r2SCAN gives Ti4WRh3 in P4/mmm an interband ε2 (3 eV) of 17 and an interband ε2 (5 eV) of 12.
r2SCAN predicts that Y2Ni3PtIn2 in P3m1 has an interband ε2 (0.5 eV) of 85, an interband ε2 (0.75 eV) of 37, an interband ε2 (1 eV) of 25, an interband ε2 (1.25 eV) of 23, an interband ε2 (1.5 eV) of 20 and an interband ε2 (2 eV) of 13.